Computed values

TiRu2Pt2Al3 in P4mm, #99, (110) slab, 6.5 Å thick / GGA-PBEsol / work function: 4.71 eV
LaIr4Ge6 in I-42m, #121, (001) slab, 13.4 Å thick / optB88-vdW / work function: 4.78 eV
Hf2IrPd, (001) film, about 9 Å thick (on the ordered crystal's own axes), with Co for the outermost Ir / HSE / work function: 3.86 eV
Sr2Pt3Zn6 in P-62m, (10-10) surface, 20.0 Å film / r2SCAN+SOC / work function: 3.29 eV
In2GaTe2Se in I4mm, #107, (100) slab, 8.4 Å thick / r2SCAN+D4 / work function: 4.54 eV
Fe2Rh6B in Fm-3m, (111) surface, 8.9 Å film / HSE (remark: doubtful) / work function: 4.58 eV
HfCuSi2, (100)-oriented film, ~7 Å thick, outermost Cu replaced by Ag / GGA-PBEsol / work function: 4.56 eV
TaNb2Co9, (0001)-oriented film, approximately 12 Å thick, indexed in the unit cell of the ordered structure / SCAN+rVV10 / work function: 5.00 eV